With HISS, we obtain for silver-site silicon (SiAg) in rhombohedral AgInSe2 (AISe) in R-3m, No. 166 (1-in-7 replacement) (remark: doubtful: the cell isn't fully relaxed) an electronic density of states near the Fermi level (within about 0.4 eV) of 0.111 states/eV per atom.
Calculations on a neutral Sb vacancy in Sr4Sb3 in I-43d (28-atom cell) with rMS-RPBEl yield an electronic density of states near the Fermi level (within about 0.4 eV) of 0.457 states/eV per atom.
With r²SCAN+D3(BJ), we obtain for a free-standing 2D crystal of monoclinic S7 Se1 Sn3 Zr1 in Pm, No. 6 (1-layer-thick film) a harmonic average of the effective mass of holes over crystal directions of 0.315 mₑ.
Calculations on a neutral Se vacancy (site 4 of 4) in Sn3Ge5Se5Te3 in Cm (32-atom cell, from the pure elements) with PET-OMAD-S (machine-learned potential) (remark: doubtful: it includes the strain energy of another functional's geometry) yield a defect formation energy of 2.16 eV.
With DFT (r2SCAN), we obtain for a neutral phosphorus-site vacancy (VP) (site 2 of 6) in triclinic B2 Ga2 P3 Sb1 in P1, No. 1 (periodic cell with 32 atoms) (remark: doubtful: the result may have an error that comes from the set-up or the analysis) an average outward displacement of the defect's nearest neighbors of 0.294 Å.
Calculations on the (010) surface of FeAsSe in P21/c (8.7 Å film) with HISS (remark: doubtful: it includes the strain energy of another functional's geometry) yield an E_surf of 1.11 J m-2.
With DFT-PBEsol, we obtain for a neutral Pd vacancy in FePt4Pd4 in I4/mmm (27-atom cell) an electronic density of states near the Fermi level (within about 0.4 eV) of 1.147 states/eV per atom, a spin polarisation in the vicinity of the Fermi level of -3.61 %, a net spin magnetisation per cell of 14.47 μ_B and a largest atomic spin magnetic moment of 3.309 μ_B.
With hybrid DFT (HSE06), we obtain for rhombohedral Ba1 Br1 P1 Sr1(11-20) in R3m, No. 160 (film thickness 4.5 Å) an E_surf of 0.52 J m-2.
With DFT (r2SCAN), we obtain for a neutral hafnium-on-zirconium antisite (HfZr) in hexagonal C1 Hf1 Te1 Zr1 in P63mc, No. 186 (32-atom supercell, referenced to the pure elements) a defect formation energy of 0.25 eV.
With BEEF-vdW, we obtain for a neutral mercury-site vacancy (VHg) in trigonal Hg1 Sb2 in P-3m1, No. 164 (27-atom host supercell, Sb-rich regime) (remark: doubtful: it includes the strain energy of another functional's geometry) a defect formation energy of 0.27 eV.
With DFT (LDA), we obtain for triclinic O1 Sc4 Zr1 in P-1, No. 2 an electronic density of states near the Fermi level (within about 0.4 eV) of 1.181 states/eV per atom.
With hybrid DFT (HSE06), we obtain for monoclinic Be2 Hg1 Te6 Zn3 in Cm, No. 8 a calculated widest band gap in the vicinity of the Fermi level of 1.908 eV and a calculated energy gap between occupied and unoccupied states of 1.908 eV.
With hybrid DFT (HSE06), we obtain for nitrogen-site carbon (CN) (site 3 of 5) in triclinic Al1 As3 Ga7 N5 in P1, No. 1 (1-in-10 replacement) an electronic density of states near the Fermi level (within about 0.4 eV) of 0.054 states/eV per atom.
With DFT-PBEsol, we obtain for hexagonal Fe1 Ni7 in P-6m2, No. 187 an electronic density of states near the Fermi level (within about 0.4 eV) of 1.447 states/eV per atom, a spin polarisation in the vicinity of the Fermi level of -59.48 % and a largest atomic spin magnetic moment of 2.341 μ_B.
Calculations on a free-standing 2D crystal of rhombohedral Ca1 P1 S3 in R-3, No. 148 (1-layer-thick film) with r²SCAN+D4 yield a VBM depth below vacuum of 7.13 eV.
With MS1, we obtain for monoclinic Ge1 Mg2 O8 Si2 in C2/m, No. 12 (remark: doubtful: it includes the strain energy of another functional's geometry) a formation energy from the elements of -2.55 eV/atom.
With DFT-PBEsol, we obtain for orthorhombic Bi2 Rh2 Y1 in Pmmn, No. 59 an electronic density of states near the Fermi level (within about 0.4 eV) of 0.567 states/eV per atom.
Calculations on orthorhombic Cd2 Mg1 S5 Zn2(010) in Imm2, No. 44 (film thickness 7.9 Å) with HISS+SOC yield an electron affinity χ of 3.50 eV.
Calculations on hexagonal Au1 In1 Zr1(10-10) in P-62m, No. 189 (film thickness 6.2 Å) with hybrid DFT (HSE06) yield an electronic density of states near the Fermi level (within about 0.2 eV) of 0.718 states/eV per atom.
Calculations on monoclinic Cd3 Mg1 Te6 Zn2 in Cm, No. 8 with DFT (r2SCAN) yield a harmonic average of the effective mass of holes over crystal directions of 0.311 mₑ.
With HSEsol, we obtain for monoclinic Al6 Au1 Pd5(001) in P2/m, No. 10 (film thickness 13.0 Å) a WF of 4.93 eV.
With r²SCAN+SOC, we obtain for Mg2La3Ga9 in C2/m an electronic density of states near the Fermi level (within about 0.4 eV) of 0.339 states/eV per atom.
With HSE06+D3, we obtain for monoclinic Mo1 S3 Se1 W1 in P2/m, No. 10 an a of 5.488 Å, a unit-cell parameter b of 3.169 Å, a lattice parameter c of 12.71 Å, a calculated density of 6.832 g/cm³, an avg. NN distance rNN of 2.404 Å and a β angle of the conventional unit cell of 90.45 degrees.
Calculations on the (010) surface of SrW2O6 in C2/m (4.4 Å film) with r²SCAN+rVV10 yield an E_surf of 1.26 J m-2.